[r2SCAN ΔSCF on r2SCAN+rVV10 geometries] GaAs(100)-(2×2), ending in As dimers with one H each, C atom (in C5H16NSi, which has no bond to the surface; bonded to 3 H and Si; C-Si 1.86 Å) of reacted SiMe3(NMe2) (turned into C5H16NSi (with H from the slab, with no bond to the surface)), coverage 0.78 per nm² (remark: its lab check passed, but had no case like this; other products may be lower): EB(C 1s) (adsorbate-free surface E_vac = 0, calibrated to one experimental line) = 290.86 eV
[r2SCAN+rVV10] densified SiO₂ glass, reaction Si-O + NH3 → Si-NH2 + H-O of one molecule with one Si-O bond, one representative site, d(Si–O) = 1.62 Å, ∠Si–O–Si = 125°, attacked Si bound to 4 O, leaving O to 2 Si (remark: barely checked against measurements; the glass is a bond-switching model; other bonds change too; probably about 0.2 eV too low, to judge by coupled cluster on molecules; includes the molecule's move from another atom, where it may react more easily; a higher saddle may lie on the way): activation energy Ea from the lowest-energy pre-reaction state at the bond = 1.53 eV
[hybrid DFT (HSE06)] Al₇BN₈ [Cm, no. 8], Tiᵢ, ordered alloy (remark: a lower state may be missing; less sure for a partly filled d or f shell; the host's gap may be too narrow; this method missed its lab check): (0/-2) thermodynamic transition level above the valence band edge = 3.63 eV, (0/-2) thermodynamic transition level below the conduction band edge = 1.42 eV
[DD-PBE0 on r2SCAN geometries] interstitial Ta impurity in carbon-doped silicon oxide (SiCOH) with 2 CH3 per 3 Si, charge q = +1, EF − E_VBM = Eg/2, mean of the per-cell minimum-energy sites (remark: not checked against measurements; the glass is a bond-switching model): formation energy with μ_Ta set to the energy of an isolated Ta atom = -3.86 eV
[DD-r2SCAN] AlN, Hf_Al–Sc_Al center, lowest-energy structure taken separately for each charge (remark: not checked against measurements): Ω_rel for q = +1 with EF at the valence-band maximum = 14.8 Å3, relaxation volume for q = +1, EF at the CBM = 21.8 Å3, strain derivative of the defect formation energy, dE_f/dε, for biaxial tension in the (001) plane, q = +1, EF at the VBM = -323 meV/%, lowest slope of formation energy vs. tensile strain among defect orientations, uniaxial stress along [100], charge +1, Fermi level at the valence band maximum = -120 meV/%, maximum strain derivative of the defect formation energy over orientations, uniaxial tension along [100], charge state +1, Fermi level at the VBM = -113 meV/%
[DFT (r2SCAN)] amorphous gallium zinc oxide with an atomic Ga:Zn ratio of 5:1, O atom (bonded to 3 Ga; 3.12 Å from the defect) at an O vacancy holding one H (charge -1; as H on metal; the missing O was bonded to 2 Ga and 1 Zn; nearest metals Ga at 1.4 Å, Ga at 1.8 Å, Zn at 2.8 Å, Ga at 3.2 Å and Ga at 3.3 Å) (remark: not checked against measurements; a learned potential made the glass; metals trap two of the electrons; without the cell's charged background, about 0.2 eV higher per unit of positive charge; with the core hole its sign may differ): initial-state chemical shift of the O 1s binding energy from its mean in the defect-free film = 0.56 eV, initial-state oxygen 1s core-electron binding energy minus that of the same atom without the defect = 0.08 eV
[r2SCAN on HSE06 geometries] sapphire (Al₂O₃), Mg_Al–N_O center, charge 0, spin 1, about C1 symmetry, nucleus: Al with 5 O at 1.83 to 1.96 Å and 1 N at 1.93 Å, 1.93 Å from the atom with the most spin (remark: the isotropic part lacks core polarization): a_iso(²⁷Al) = -19.4 MHz, b(²⁷Al) = (A∥ − A_iso)/2 = 1.71 MHz
[r2SCAN+rVV10//rev-vdW-DF2] AlH₃(N(CH₃)₃)* → AlH₃* + N(CH₃)₃* on the Al-terminated Ni₂Al₃(101̄1) surface (remark: the same calculation in rev-vdW-DF2 missed its lab check; the barrier may be too low, as DFT didn't follow the whole path): activation energy (Ea) relative to the adsorbed reactant state = 1.18 eV, energy of the activated complex relative to the reactant in the gas phase = -1.23 eV
[hybrid DFT (HSE06)] GaN, Li_Ga–Hᵢ center, charge +1, spin 1, about Cs symmetry, nucleus: N with 4 Ga at 1.94 to 1.96 Å, 3.0 Å from the atom with the most spin, mean of 2 alike: isotropic ¹⁴N hfcc = 1.75 MHz, axial part b of the ¹⁴N hyperfine interaction (A∥ = a_iso + 2b) = 1.69 MHz, ¹⁴N nuclear quadrupole coupling constant = 0.40 MHz, electric field gradient asymmetry parameter = 0.19, spin density integrated over the atom's Voronoi cell = 0.060 electrons, spin-up minus spin-down s occupation in the atom's PAW sphere = 0.002 electrons
[r2SCAN on r2SCAN+rVV10 geometries] freestanding Hf₀.₅Zr₀.₅O₂ membrane with (112) faces and 8 cation layers, derived from the tetragonal P42/nmc polymorph, indexing cell: 3.6 × 3.6 × 5.2 Å, cation order: alternating Hf/Zr planes, NH₃ coverage: 1 per 37 Å² cell on each face (remark: not checked against measurements; it may have no barrier to the lower form; rough, as the bare film leaves this phase; only metastable): binding energy per adsorbed NH₃ relative to the pristine film (negative for favorable binding) = -1.195 eV
[r2SCAN ΔSCF on r2SCAN+rVV10 geometries] bare (010) surface of NiSi (space group Pnma, b < a and b < c), surface Si atom (bonded to 4 Ni and Si, and to O of the adsorbate; 0.1 Å above the adsorbate-free surface's top heavy atom; one of 2 alike) beside intact adsorbed SO2, adsorption density 0.89 nm⁻² (remark: its lab check passed, but had no case like this; the thin slab distorts; the surface is metastable, as it has a lower form): BE(Si 2p3/2) relative to the Fermi edge with single-line experimental calibration = 99.85 eV, binding energy offset of the silicon 2p3/2 photoemission peak from the substrate's own peak = 0.29 eV, Si 2p3/2 XPS shift due to initial-state effects, measured from the substrate's own peak = 0.12 eV, final-state (screening) contribution to the Si 2p3/2 binding energy shift from the substrate line = 0.17 eV
[optB86b-vdW on r2SCAN geometries] CTi [Fm3̄m, no. 225], Y diffusing by the vacancy mechanism, Ti-substitutional, in a pair with V_Ti, rich limits at Δμi = 0 or zero vacancy formation energy, whichever is reached first, without other compounds (remark: the same calculation in r2SCAN missed its lab check; an upper bound; a lower path may be missing; diffusion in real samples may be far faster): Q with thermal equilibrium vacancies (Ti-rich limit) = 9.55 eV, Q with thermal equilibrium vacancies (C-rich limit) = 8.69 eV
[HISS] m-O₂Zr, Cu_Zr, spin state with total moment 3 μB for defect charge +2 and 2 μB for defect charge +1 (remark: the same atoms are lower as another defect; the spin is unsure; from an extrapolated curve; such values missed their lab check): ΔE_rel at q = +2, initial geometry q = +1 = 1.33 eV, Huang–Rhys factor on the q = +2 potential energy surface, starting from the q = +1 structure = 34
[DFT (r2SCAN)] amorphous In-Ga-Zn oxide (In:Ga:Zn = 2:3:1), O atom (neighbours Ga at 1.95 Å (which has 5 O), In at 2.17 Å (4 O), In at 2.26 Å (5 O), In at 2.34 Å (6 O); 2.74 Å from the defect) at an O vacancy holding one H (charge 0; as H on metal; the missing O was bonded to 2 In and 2 Ga; nearest metals Ga at 2.0 Å, In at 2.1 Å, Ga at 2.2 Å, In at 2.2 Å and Zn at 3.4 Å) (remark: a learned potential made the glass; it may ionize in a larger cell; this form is never the stable one in HSE06): s-like net spin within the atom's PAW radius = 0.007 electrons, p-orbital spin population in the atom's PAW sphere = 0.053 electrons
[transition-state theory with Eckart tunneling on ωB97M-V//ωB97X-D3(BJ)] gas-phase silylation Ir(hfac)(CO)2 + SiH4 → Ir(SiH3)(CO)2 + Hhfac, Hhfac: hexafluoroacetylacetone (enol), hfac: hexafluoroacetylacetonate (remark: not checked against measurements): log₁₀ of the rate coefficient in cm³ molecule⁻¹ s⁻¹ at 100 °C in the high-pressure limit = -25.4, log₁₀ of the rate coefficient in cm³ molecule⁻¹ s⁻¹ at 200 °C in the high-pressure limit = -21.9, log₁₀ of the rate coefficient in cm³ molecule⁻¹ s⁻¹ at 300 °C in the high-pressure limit = -20.2, log₁₀ of the rate coefficient in cm³ molecule⁻¹ s⁻¹ at 400 °C in the high-pressure limit = -19.0
[rev-vdW-DF2] C in-diffusion saddle point at the (111)-oriented Mo surface, C coverage 1.9 × 10¹⁴ cm⁻², lowest-energy adsorption site ↔ lowest-energy subsurface site no deeper than 2.15 Å: height of the carbon atom over the uppermost atoms of the pristine surface = -1.88 angstrom, distance from the carbon atom to its nearest molybdenum neighbor = 2.00 angstrom, Bader net atomic charge Q(C) = -1.23 e
[DFT (r2SCAN)] amorphous indium gallium zinc oxide with an atomic ratio of In:Ga:Zn = 2:1:2, Ga atom (bonded to 5 O; 3.99 Å from the defect) at an O vacancy holding one H (charge +1; as H on metal; the missing O was bonded to 1 In and 3 Zn; nearest metals Zn at 1.9 Å, Zn at 2.3 Å, Zn at 2.5 Å, In at 2.8 Å and Zn at 3.8 Å) (remark: not checked against measurements; a learned potential made the glass; without the cell's charged background, about 0.2 eV higher per unit of positive charge; with the core hole its sign may differ): initial-state chemical shift of the Ga 1s binding energy from its mean in the defect-free film = -0.21 eV, initial-state gallium 1s core-electron binding energy minus that of the same atom without the defect = -0.23 eV
[PBEsol on rescaled r2SCAN geometries] Al₃Ir [P6₃/mmc, no. 194], freestanding [0001]-oriented nanowire, 0.45 nm in diameter,, 8 atoms per unit cell, composition Al₆Ir₂, T = 300 K, transport along the wire axis (remark: not checked against measurements; partly reconstructed from the ideal cut; run without spin, though it may be magnetic): ballistic conductance at E − EF = -0.2 eV = 1.97 G₀, ballistic conductance at E − EF = -0.1 eV = 2.03 G₀, ballistic conductance at E − EF = +0.1 eV = 1.55 G₀, ballistic conductance at E − EF = +0.2 eV = 2.22 G₀
[r2SCAN+rVV10] CuInP₂Se₆ monolayer isostructural with monolayer CuInP₂S₆, at +1% biaxial strain, in a form with the mobile ion in the middle plane, moved towards the phosphorus, on the polar form's lattice (remark: not checked against measurements): energy relative to the polar phase = 136.56 meV per 10-atom cell
[hybrid DFT (HSE06)] OZn, Ag_Zn–v_O center, charge 0, spin 1/2, about Cs symmetry, nucleus: Zn with 3 O at 1.94 to 1.95 Å, 2.77 Å from the atom with the most spin, mean of 2 alike (remark: this charge is never the stable one; the isotropic part lacks core polarization): ⁶⁷Zn Fermi contact parameter a = 71.3 MHz, ⁶⁷Zn anisotropic hyperfine constant b (A∥ = a + 2b) = 6.48 MHz
[RPBE on rescaled rev-vdW-DF2 geometries] C(ads) on the Si-terminated (021) face of ZrSi₂, c < a < b, 1.6 C nm⁻², lowest-energy position (remark: the same calculation in rev-vdW-DF2 missed its lab check on pure metals): adsorption energy E_ads of C referenced to CH₄(g) − 2 H₂(g) (negative when exothermic) = 1.80 eV
[r2SCAN+rVV10] otherwise Cl-covered Si(001)-2×1, reaction GeH3SiH3(g) → GeH3* + SiH3* (dissociative adsorption) at the two atoms of one dimer (bare Si and bare Si), 2.36 nm² cell: product bond length r(Ge–Si) for the newly formed bond = 2.39 angstrom, length of the new Si-Si bond in the product = 2.35 Å
[ωB97M-V/SMD//B3LYP-D4] Ge(SiH₃)(OH)₂-H + H₂O₂ reaction (aqueous Ge-H oxidation, cluster model of SiGe), explicit solvation by 3 extra waters, 1 molar etchant, oxidation in more than one elementary step (remark: this method missed its lab check; ωB97M-V's barriers for Ge and SiGe are far above those from measured etch rates): gas-phase electronic term ΔE‡_gas of the Gibbs energy of activation at 25 °C = 28.6 kJ/mol, continuum solvation contribution to ΔG‡ at 25 °C = 61.9 kJ/mol, ΔZPE‡ at 25 °C = 2.4 kJ/mol, finite-temperature enthalpy correction to the Gibbs free energy barrier (without ZPVE) at 25 °C = -2.7 kJ/mol, ΔG‡ − ΔH‡ at 25 °C (entropic term, −TΔS‡) = 58.3 kJ/mol
[r2SCAN+rVV10] terbium-doped tetragonal HfO₂ (space group P42/nmc) with Tb on 6.25% of its cation sites and compensating vacancies on 1.56% of its O sites, relaxed lattice parameters and positions (zero stress), one Hf₃₀Tb₂O₆₃ SQS, no configurational averaging (remark: not checked against measurements): shortest pseudocubic lattice parameter = 5.068 angstrom, bpc (apc ≤ bpc ≤ cpc) = 5.078 angstrom, longest pseudocubic axis = 5.156 angstrom